Simulation summary

monoclinic AlCo4Ru3 (Cm) by MACE-MPA-0 (machine-learned potential) => volume 12 Å³/atom
orthorhombic lead ferrotantalate (Pb2FeTaO6) (Pmm2), under uniaxial strain of -1% in the [001] direction by DFT-PBEsol (remark: not the ground state) => volume 13 Å³/atom
trigonal Bi2Mg7 (P-31m) by DFT-r2SCAN => volume 25 Å³/atom
monoclinic Al2GaSe3 (C2/m), lattice fixed to that of GaAl2Te3 by r2SCANh => computed smallest direct gap 1.994 eV
trigonal HfMo3N6W2 (P3m1) by MACE-MPA-0 (machine-learned potential) => bulk modulus 369 GPa
tetragonal FePd3Pt4 (P4/mmm), lattice fixed to that of Mn3FePt4 by PET-OMat-S (machine-learned potential) => elastic constant C44 111.8 GPa, Poisson's ratio (Hill average) 0.289, longitudinal speed of sound in a polycrystal 3.412 km/s, transverse speed of sound in a polycrystal 1.859 km/s, elastic Debye temperature 252.0 K
rock-salt uranium monoantimonide by DFT-r2SCAN => energy of formation -0.7 eV/atom; vs lab value: formation enthalpy -138.5 kJ/mol (298.15 K, direct reaction calorimetry)
orthorhombic Co2HfMoSi4 (Pmmm) by rMS-RPBEl => density of states within about 0.2 eV of the Fermi level 0.510 states/eV per atom
Lu2CCl2 (R-3m), at 3 GPa by HSE06+D3 => mean electron mass 0.51 m_e
rhombohedral GaIn6Sb7 (R3) by DFT-PBEsol => energy of formation -0.1 eV/atom
Cu4In2SnSb (Pm) by DFT-HSE06 => computed band gap 0.0 eV
monoclinic Cd2Ge3O8 (C2/m) by DFT-HSE06 => computed smallest direct gap 3.630 eV
orthorhombic AlGa4InP6 (Pmm2), under uniaxial strain of +3% in the [001] direction by PET-MAD-S 1.6 (machine-learned potential) => volume 21 Å³/atom
tetragonal AsF5Fr2O (I4mm), at a pressure of 6 GPa by r2SCAN+D3(BJ) => volume 18 Å³/atom
Ca3Ga4Si2 (C2/m) by DFT-r2SCAN => volume 22 Å³/atom
MgZnPt6 (Fm-3m), -1.6% biaxial strain in the (111) plane by rVV10 => density of states within about 0.2 eV of the Fermi level 0.939 states/eV per atom, energy relative to the unstrained cell 9.040 meV/atom, mean in-plane stress, positive in tension -6.027 GPa
Sb2O2Se (Immm), at 1 GPa by optB88-vdW => computed band gap 0.0 eV
tetragonal ordered SrZn2Ge0.5Si1.5 (P-4m2), under biaxial strain of +1% in the (001) plane by WC => density of states within about 0.2 eV of the Fermi level 0.201 states/eV per atom, energy relative to the unstrained cell 1.696 meV/atom, mean in-plane stress, positive in tension 1.388 GPa
TiNb2Cd (P42/mmc) by HISS => volume 18 Å³/atom
NaInHfF6 (P312), +1% biaxial strain in the (10-10) plane by BLYP => volume 20 Å³/atom
tetragonal MoS4Sr (I41/amd), under biaxial strain of +4.5% in the (001) plane by vdW-DF-cx => mean electron mass 0.62 m_e
tetragonal AuCuLi8 (I41/a), under biaxial strain of +0.5% in the (001) plane by DFT-r2SCAN => density of states within about 0.4 eV of the Fermi level 0.344 states/eV per atom
Bi2Si2O7 (C2/m), -0.5% biaxial strain in the (001) plane by mBJ => hole mass (harmonic mean over directions) 1.043 m_e
Na2LiTiCl6 (P-3m1) by SevenNet-0 (machine-learned potential) => lowest optical phonon at the zone centre (negative if imaginary) -56.32 cm⁻¹